Calculations on monoclinic S3SeZn4 (010) (Cm) (slab thickness = 9.8 Å) with HSE06@PBE yield an E_vac − E_CBM of 3.51 eV.